substitutional tin on an zirconium site in a-ZrB2, averaged over sites by RPBE on r²SCAN geometries (remark: not checked against measurements; a learned potential made the glass; some hops end in hardly any well; some hops differ from the host atom's; sites were chosen for an easy hop of the host's atom) -> Q − Q_self for the vacancy hop, with Zr as the self-diffusing atom (barrier difference less binding) -1.05 eV